DFT results

With PET-MAD-S 1.6+D3(BJ) (machine-learned potential), we obtain for 3R-WS$_{2}$ (space group R3m) a formation energy of -1.01 eV per atom. Experiment gives WS2 (hexagonal, P63/mmc) a formation enthalpy of -259.4 kJ/mol (298 K).
With r2SCAN+D3(BJ), we obtain for hexagonal Ti$_{2}$CuAl$_{3}$ (space group P6$_{3}$/mmc) (remark: doubtful: it includes the strain energy of another functional's geometry) a formation energy of -0.45 eV per atom.
Calculations on rhombohedral Ti$_{4}$Ru$_{3}$ (space group R$\bar{3}$) with LDA (remark: doubtful: it includes the strain energy of another functional's geometry) yield a formation energy of -0.65 eV per atom.
Calculations on cubic Ba$_{4}$Sr$_{4}$SiGe$_{3}$ (space group P$\bar{4}$3m) with PBEsol+D3(BJ) (remark: doubtful: it includes the strain energy of another functional's geometry) yield a formation energy of -0.50 eV per atom.
Calculations on orthorhombic V$_{3}$W$_{3}$Cr$_{2}$ (space group Immm) with r2SCAN yield a formation energy of 0.00 eV per atom.
With SevenNet-l3i5 (machine-learned potential), we obtain for monoclinic Y$_{6}$AsSb$_{5}$ (space group C2/m) a formation energy of -1.21 eV per atom.
With SevenNet-0+D3(BJ) (machine-learned potential), we obtain for monoclinic InAl$_{4}$As$_{2}$Sb$_{3}$ (space group Cm) a formation energy of -0.20 eV per atom.
With r2SCAN-L, we obtain for orthorhombic HfZr$_{2}$PtAu$_{2}$Al$_{3}$ (space group Amm2) (remark: doubtful: it includes the strain energy of another functional's geometry) a formation energy of -0.76 eV per atom.
Calculations on orthorhombic CuGa$_{2}$AsSe$_{2}$ (space group Cmc2$_{1}$) with r2SCAN+SOC (remark: doubtful: it includes the strain energy of another functional's geometry) yield a formation energy of -0.43 eV per atom.
Calculations on NaAg2InCl6 (space group R3) with MS1 (remark: doubtful: it includes the strain energy of another functional's geometry) yield a formation energy of -1.01 eV per atom.
With PET-MAD-S 1.6 (machine-learned potential), we obtain for Al3Ga3NP3As2 (space group Pm) a formation energy of -0.51 eV per atom.
With r2SCAN, we obtain for La2NiGaSi2 (space group Imm2) a formation energy of -0.79 eV per atom.
Calculations on monoclinic NbW$_{2}$S$_{3}$Se$_{3}$ (space group Cm) with vdW-DF (remark: doubtful: it includes the strain energy of another functional's geometry) yield a formation energy of -0.83 eV per atom.
With mBEEF, we obtain for orthorhombic Ag$_{2}$SiSTe$_{2}$ (space group Cmc2$_{1}$) (remark: doubtful: it includes the strain energy of another functional's geometry) a formation energy of -0.20 eV per atom.
With PBEsol, we obtain for trigonal Ir$_{2}$BiO$_{6}$ (space group P$\bar{3}$1m) (remark: not the ground state) a formation energy of -0.90 eV per atom.
Calculations on monoclinic NbTi$_{2}$TeSe$_{5}$ (space group Cm) with r2SCAN+rVV10 yield a formation energy of -1.10 eV per atom.
With r2SCAN, we obtain for cubic ScRu$_{2}$Bi (space group Fm$\bar{3}$m) a formation energy of -0.33 eV per atom.
With r2SCAN+SOC, we obtain for tetragonal Cu$_{2}$SiSe$_{4}$ (space group I$\bar{4}$2m) (remark: doubtful: it includes the strain energy of another functional's geometry) a formation energy of -0.29 eV per atom.
With r2SCAN, we obtain for orthorhombic Cu$_{2}$SiO$_{3}$ (space group Cmc2$_{1}$) (remark: doubtful: it relaxed to a cell whose proportions differ from the given one's by over 8%) a formation energy of -1.62 eV per atom.
Calculations on hexagonal NbTe$_{2}$ (space group P6$_{3}$/mmc) with OFR2 (remark: doubtful: it includes the strain energy of another functional's geometry) yield a formation energy of -0.50 eV per atom.
With r2SCAN, we obtain for rhombohedral Cu$_{4}$Rh$_{2}$Al$_{9}$ (space group R3) a formation energy of -0.52 eV per atom.
Calculations on V4GaGeC2 (space group P-6m2) with PET-MAD-S 1.6 (machine-learned potential) yield a formation energy of -0.59 eV per atom.
With N12, we obtain for orthorhombic Ba$_{4}$FeCuO$_{4}$F$_{4}$ (space group Cmmm) (remark: doubtful: it includes the strain energy of another functional's geometry) a formation energy of -2.64 eV per atom.
Calculations on Sc2TaNbO8 (space group P2) with MACE-MPA-0 (machine-learned potential) yield a formation energy of -3.28 eV per atom.